DFT results

| crystal | symmetry | case | theory | remark | mean atomic volume [Å3/atom] |
|---|---|---|---|---|---|
| CoPt2NiSi4 | Pm | -3% uniaxial strain along [001] | PBEsol | - | 13.1 |
| CdZnSeTe | P3m1, no. 156 | - | PBE | - | 29.7 |
| Ti<sub>3</sub>Ni<sub>3</sub>GeSi<sub>2</sub> | P-62m, no. 189 | under an applied pressure of 12 GPa | PBEsol | - | 12.3 |
| Fe<sub>3</sub>PdPtNi | P4mm, no. 99 | - | PBEsol | not the ground state | 12.7 |